crystal, space group, method, remark, formation energy per atom [eV atom⁻¹]
Be2Pb2PAs3, C2, N12, -, 0.1
Al3CuRh2, "P4/mmm, no. 123", r²SCAN, -, -0.9
ordered Ga0.75Al0.25P0.75As0.25, "R3m, no. 160", PBEsol, -, -0.4
Al3PdHf2, "R-3m, no. 166", OFR2, -, -0.6
AuCaC2, "Amm2, no. 38", r²SCAN+rVV10, -, 0.2
InGa2Sb3, C222, r²SCAN, -, -0.2
NbRuNiCu, Pmmm, r²SCAN, -, -0.2
HgZr2I2Br2, "C2/m, no. 12", PET-OMAD-S (machine-learned potential), -, -1.1
LiAgB2Te4, I-4, HSE06, -, -0.1
ordered Mg0.2Cd0.8S, "Imm2, no. 44", LDA, doubtful: it includes the strain energy of another functional's geometry, -0.8
Pt3Mo, "P63/mmc, no. 194", LDA, doubtful: it includes the strain energy of another functional's geometry, -0.3
InAuNi, "Imma, no. 74", PBEsol, -, -0.1
MgAs2O6, "P-31m, no. 162", SevenNet-0 (machine-learned potential), -, -1.6
In4Al3P2Sb5, R3m, PBEsol, -, -0.1
In2MgSr3, "P4/mmm, no. 123", PBEsol, -, -0.3
ZnFeCo2, "P4/mmm, no. 123", r²SCAN, -, -0.1